DFT results

r2SCAN+rVV10 predicts that the band of the skeletal bend at CH bonded to two C and Hf (mixed with the bend of CH bonded to two C and Hf; skeletal bend at Hf bonded to five C, N and two O; 2 modes per cell) at the reacting site after the step O-H* + O-Hf(C5H5)(NMe2)2* → (O)2Hf(C5H5)(NMe2)* + HNMe2 (earlier: HfCp(NMe2)3 binds at O-H and loses NMe2 as HNMe2) on OH-terminated amorphous SiO2 (4.1 OH nm⁻²) (1.5 nm² cell) (remark: such values missed their lab check in r2SCAN+rVV10; one small patch, and a learned potential made the glass; the product may have lower forms) has a harmonic wavenumber (intensity-weighted mean) of 860 cm-1.
DFT (PBEsol) predicts that the band of the scissor of SiH2 bonded to Cl and Sn (one mode per cell) at the reacting site after the step SiH2Cl2(g) → SiH2Cl* + Cl* (at the two atoms of one dimer (bare Si and bare Sn)) on otherwise H-covered Si(001)-2×1 (2.4 nm² cell) (remark: the product may have lower forms) has a harmonic wavenumber of 878 cm-1.
DFT (PBEsol) gives the band of the symmetric C-H stretch of CH3 bonded to Si (2 modes per cell) at the reacting site after the step N-H* + SiMe2(NMe2)2 → N-SiMe2(NMe2)* + HNMe2 on β-Si3N4(0001) with 6.0 NH2 and 6.0 NH per nm² (1.5 nm² cell) (remark: such values missed their lab check in r2SCAN+rVV10; the product may have lower forms) a harmonic wavenumber (intensity-weighted mean) of 2940 cm-1.
rev-vdW-DF2 predicts that the band of the torsion of OH bonded to Hf (mixed with the motion of the slab's own bonds; one mode per cell) at the reacting site before the step O-H* + Hf(OMe)4 → O-Hf(OMe)3* + MeOH on hydroxylated (-111) face of monoclinic-phase HfO2 with singly coordinated OH at 2.3 nm⁻² and bridging OH at 2.3 nm⁻² (1.3 nm² cell) (remark: such values missed their lab check in r2SCAN+rVV10; less sure, as it couples to atoms that were held) has a harmonic wavenumber of 544 cm-1.